{"compound": "amorphous gallium zinc oxide with an atomic Ga:Zn ratio of 1:5", "system": "O atom (bonded to 4 Zn; 3.72 Å from the defect) at an O vacancy holding two H (charge 0; as two H on metals; the missing O was bonded to 4 Zn; nearest metals Zn at 2.0 Å, Zn at 2.1 Å, Zn at 2.4 Å, Zn at 2.8 Å and Zn at 2.9 Å)", "method": "r2SCAN", "remark": "such values missed their lab check; a learned potential made the glass; includes a lasting rearrangement of the glass", "electric quadrupole coupling constant C_Q of the O-17 nucleus [MHz]": -2.36, "quadrupolar asymmetry": 0.16}
{"compound": "amorphous gallium zinc oxide with an atomic Ga:Zn ratio of 1:1", "system": "O atom (bonded to 3 Ga and 1 Zn; 3.33 Å from the defect) at an O vacancy holding one H (charge -1; as H on metal; the missing O was bonded to 1 Ga and 3 Zn; nearest metals Zn at 1.7 Å, Ga at 1.7 Å, Zn at 1.8 Å, Zn at 2.1 Å and Zn at 3.7 Å)", "method": "r2SCAN", "remark": "such values missed their lab check; a learned potential made the glass; it may ionize in a larger cell; metals trap two of the electrons", "electric quadrupole coupling constant C_Q of the O-17 nucleus [MHz]": -3.01, "quadrupolar asymmetry": 0.40}